First-principles data

At the WC level, Sr2AuP [R-3m] (remark: doubtful: it relaxed to a cell whose proportions differ from the given one's by over 8%; without LO-TO splitting) shows a highest optical phonon frequency at Γ of 220 1/cm.

According to r2SCAN+rVV10, ordered Sn1.5Ge0.5O3 [R3] has a V/N of 16.0 A^3/atom.